Task: estimate the DFT (LDA) result for a Ruddlesden-Popper Sr5Ti4O13 supercell (2 f.u.) containing 1 La on the Sr sublattice and 1 Sc on the Ti sublattice (most stable configuration found, zero-stress relaxation, SG P1, axes a ≤ b as in the ideal Ruddlesden-Popper cell) (remark: the same calculation in PBEsol on the r2SCAN+rVV10 structure missed its lab check).
Answer: optical relative permittivity parallel to a 5.66, bb component of the electronic dielectric tensor 5.66 and high-frequency dielectric constant along c 5.49

Task: estimate the DFT-PBEsol result for a periodic (110) heterostructure of alternating SrTiO3 and CaTiO3 perovskite layers (1 and 3 cation planes in turn, stress-free, space group Pcc2, pseudocubic axes a ≤ b) (remark: the same calculation in PBEsol on the r2SCAN+rVV10 structure missed its lab check).
Answer: optical relative permittivity parallel to a 6.05, bb component of the electronic dielectric tensor 6.05 and high-frequency dielectric constant along c 5.64

Q: What does DFT-PBEsol give for perovskite SrHfO3 with 1 Na for Sr and 1 F for O in 8 formula units (lowest arrangement found, stress-free, space group Pm, pseudocubic axes a ≤ b ≤ c) (remark: the same calculation in PBEsol on the r2SCAN+rVV10 structure missed its lab check)?
A: The optical relative permittivity parallel to a is 4.37, the bb component of the electronic dielectric tensor is 4.35 and the high-frequency dielectric constant along c is 4.22.

Task: estimate the PBEsol on r²SCAN+rVV10 geometries result for perovskite NaTaO3 ((111) film at +2% biaxial strain, space group P21/c, pseudocubic axes a ≤ b ≤ c) (remark: this method missed its lab check).
Answer: optical relative permittivity parallel to a 5.31, bb component of the electronic dielectric tensor 5.31 and high-frequency dielectric constant along c 5.32

Task: estimate the DFT (LDA) result for a 16-formula-unit rock-salt MgO cell with 2 Al on the Mg sublattice and 1 empty Mg site (most stable configuration found, fully relaxed, I4/mmm symmetry, pseudocubic a ≤ b ≤ c) (remark: the same calculation in PBEsol on the r2SCAN+rVV10 structure missed its lab check).
Answer: optical relative permittivity parallel to a 3.10, bb component of the electronic dielectric tensor 3.08 and high-frequency dielectric constant along c 3.08

Task: estimate the DFT (LDA) result for Nb-substituted perovskite KTaO3 (2 Nb on Ta sites per 8 formula units) (one special quasirandom structure relaxed to zero stress, space group P4mm, pseudocubic a ≤ b ≤ c) (remark: the same calculation in PBEsol on the r2SCAN+rVV10 structure missed its lab check).
Answer: optical relative permittivity parallel to a 5.67, bb component of the electronic dielectric tensor 5.67 and high-frequency dielectric constant along c 5.58

Task: estimate the DFT (LDA) result for a periodic (101) heterostructure of rutile-structured TiO2 and ZrO2 (monoclinic Pc, 1:3 cation planes per period, zero-stress geometry, ideal rutile frame) (remark: the same calculation in PBEsol on the r2SCAN+rVV10 structure missed its lab check).
Answer: optical relative permittivity parallel to a 5.31, bb component of the electronic dielectric tensor 5.40 and high-frequency dielectric constant along c 6.05

Task: estimate the DFT-PBEsol result for Sb-substituted anatase TiO2 with 4 of the Ti atoms replaced and 1 removed in every 12 formula units (minimum-energy configuration among those examined, symmetry P1, at zero applied stress, ideal anatase axes ordered a ≤ b) (remark: the same calculation in PBEsol on the r2SCAN+rVV10 structure missed its lab check).
Answer: optical relative permittivity parallel to a 5.25, bb component of the electronic dielectric tensor 5.26 and high-frequency dielectric constant along c 5.11

Q: What does DFT (LDA) give for rock-salt MgO with 1 Ge for Mg and 1 Mg vacancy in 16 formula units (lowest arrangement found, stress-free, space group I4/mmm, pseudocubic axes a ≤ b ≤ c) (remark: the same calculation in PBEsol on the r2SCAN+rVV10 structure missed its lab check)?
A: The optical relative permittivity parallel to a is 3.18, the bb component of the electronic dielectric tensor is 3.18 and the high-frequency dielectric constant along c is 3.15.